{"compound": "HfSnSSe3", "space_group": "P3m1", "system": "(0001) in-plane biaxial strain of +1%", "method": "r2SCAN+D3(BJ)", "calculated band gap [eV]": 0.73}
{"compound": "PdCoOSe", "space_group": "R3m", "system": "uniaxial strain ∥ [0001]: -1.5%", "method": "WC", "calculated band gap [eV]": 0.00}
{"compound": "GeZrO3", "space_group": "I4/m", "system": "at 1.5 gigapascals", "method": "HSE06@PBE", "calculated band gap [eV]": 2.80}
{"compound": "ScVSi2", "space_group": "Pmn2_1", "system": "(001) in-plane biaxial strain of -2%", "method": "rSCAN", "calculated band gap [eV]": 0.00}